Computed values

Task: estimate the r2SCAN result for N at the coincidence interface of Cu(111) with N-terminated wurtzite AlN(000-1) (1 solute per 0.72 nm², 13:9 surface unit cell match, twist angle 13.9°, AlN strain -2.2% and -2.2%) (remark: not checked against measurements; an idealized interface, with no sites tried inside the AlN; the cell's two interfaces act on each other across the thin layer; the fracture surfaces are metastable; the conductor would break within itself first).
Answer: E_seg^FS, interstitial solute from bulk Cu to the Cu fracture surface (negative = bound) -0.95 eV